Simulation summary

Within LDA, Ti₃Hf₄C₂N₅ in #160 (remark: doubtful: it includes the strain energy of another functional's geometry) is found to have a formation energy of -2.0 eV/atom.
Co₂ScBSi in #107 was studied in HSE06 (remark: doubtful: it includes the strain energy of another functional's geometry), where its formation energy equals -0.5 eV/atom.